Calculated properties

Within r2SCAN+rVV10, BiSe2 [C2/m] is found to have a magnetic moment of 0.0 μB/atom.
Within r2SCAN, RaSiTeSe2 [Pnma] is found to have a magnetic moment of 0.0 μB/atom.
Within r2SCAN, F5GaPb [#19] is found to have a magnetic moment of 0.0 μB/atom.